DFT results

We ran PET-MAD-S 1.6+D3(BJ) (machine-learned potential) on rhombohedral Bi3InS6 (R3m) (under biaxial strain of +3% in the (0001) plane) (remark: without LO-TO splitting) and found that its maximum zone-center phonon frequency (no LO-TO splitting) is 263 cm-1. When tetragonal HfZrSi (P4/nmm) is calculated with GGA-PBEsol (remark: without LO-TO splitting), the maximum zone-center phonon frequency (no LO-TO splitting) is 341 cm-1. We ran MACE-MPA-0 (machine-learned potential) on tetragonal LaEr2In (P4/mmm) (remark: without LO-TO splitting) and found that its maximum zone-center phonon frequency (no LO-TO splitting) is 123 cm-1. When zinc silicate-II (P = 9 GPa) is calculated with r²SCAN (remark: without LO-TO splitting), the maximum zone-center phonon frequency (no LO-TO splitting) is 974 cm-1. When trigonal SrZn2Bi2 (P-3m1) is calculated with PET-MAD-S 1.6 (machine-learned potential) (remark: without LO-TO splitting), the maximum zone-center phonon frequency (no LO-TO splitting) is 139 cm-1. We ran HSEsol on tetragonal Cs3O4F (I4/mmm) (remark: without LO-TO splitting) and found that its maximum zone-center phonon frequency (no LO-TO splitting) is 1293 cm-1. We ran SevenNet-0 (machine-learned potential) on SnSi3Ge6 (Cm) (+1.12% shear strain between [010] and [100]) (remark: without LO-TO splitting) and found that its maximum zone-center phonon frequency (no LO-TO splitting) is 337 cm-1. When HfRu4Pt (F-43m) (on the lattice of HfCo4Pt) is calculated with r²SCAN (remark: without LO-TO splitting), the maximum zone-center phonon frequency (no LO-TO splitting) is 460 cm-1. When tetragonal HfCr5Ga2 (P-4m2) is calculated with PET-OMat-S (machine-learned potential) (remark: without LO-TO splitting), the maximum zone-center phonon frequency (no LO-TO splitting) is 326 cm-1. We ran rVV10 on triclinic As2OSeS (P1) (under biaxial strain of -2.4% in the (010) plane) (remark: without LO-TO splitting) and found that its maximum zone-center phonon frequency (no LO-TO splitting) is 659 cm-1. We ran r²SCAN+D3(BJ) on rhombohedral SnTe2 (tin ditelluride) (R-3m) (at the lattice parameters of ZrTe2) (remark: without LO-TO splitting) and found that its maximum zone-center phonon frequency (no LO-TO splitting) is 185 cm-1. When orthorhombic ordered TiTaSi0.25Ge0.75 (Amm2) (under biaxial strain of -2.4% in the (100) plane) is calculated with MACE-MPA-0 (machine-learned potential) (remark: without LO-TO splitting), the maximum zone-center phonon frequency (no LO-TO splitting) is 382 cm-1. We ran r²SCAN on monoclinic MgZn5SSe5 (Pm) (remark: without LO-TO splitting) and found that its maximum zone-center phonon frequency (no LO-TO splitting) is 343 cm-1. We ran GGA-PBEsol on orthorhombic WGa2 (Cmcm) (remark: without LO-TO splitting) and found that its maximum zone-center phonon frequency (no LO-TO splitting) is 278 cm-1. When tetragonal Ti2Cd (I4/mmm) is calculated with HISS (remark: without LO-TO splitting), the maximum zone-center phonon frequency (no LO-TO splitting) is 312 cm-1. When β-gallium oxide (uniaxial strain ∥ [010]: -1%) is calculated with GGA-PBEsol (remark: without LO-TO splitting), the maximum zone-center phonon frequency (no LO-TO splitting) is 737 cm-1. When unstrained Ga2O3 (β, C2/m) is measured, the highest zone-centre phonon is 763 cm⁻¹ (298 K, Ag(10), highest Raman-active mode). When tetragonal TaCoGe (P4/nmm) (uniaxial strain ∥ [001]: +0.75%) is calculated with SevenNet-l3i5 (machine-learned potential) (remark: without LO-TO splitting), the maximum zone-center phonon frequency (no LO-TO splitting) is 283 cm-1. When La4Mg3Ga (R-3m) (at 2 GPa) is calculated with HSE (remark: without LO-TO splitting), the maximum zone-center phonon frequency (no LO-TO splitting) is 217 cm-1. When Ti3Co (Immm) (+1.5% shear strain between [100] and [001]) is calculated with r²SCAN (remark: without LO-TO splitting), the maximum zone-center phonon frequency (no LO-TO splitting) is 310 cm-1. We ran MACE-MPA-0 (machine-learned potential) on hexagonal Nb4InB2P (P-6m2) (remark: without LO-TO splitting) and found that its maximum zone-center phonon frequency (no LO-TO splitting) is 491 cm-1. When orthorhombic TaMoPt4 (Pmmm) is calculated with HSE (remark: without LO-TO splitting), the maximum zone-center phonon frequency (no LO-TO splitting) is 201 cm-1. When M'-gadolinium tantalate ([010], [100] shear strain component = +1.5%) is calculated with HSE (remark: without LO-TO splitting), the maximum zone-center phonon frequency (no LO-TO splitting) is 820 cm-1. We ran SOGGA on monoclinic KRbLaYTe4 (P2/m) (under biaxial strain of +1.6% in the (001) plane) (remark: without LO-TO splitting) and found that its maximum zone-center phonon frequency (no LO-TO splitting) is 160 cm-1. When TiS (P-6m2) is calculated with r²SCAN (remark: without LO-TO splitting), the maximum zone-center phonon frequency (no LO-TO splitting) is 377 cm-1.